Simulation summary

Crystal  Space group  Method  Remark  Top optical phonon [cm⁻¹]
Na2CaMgF6  P21/c  DFT-r2SCAN  without LO-TO splitting  472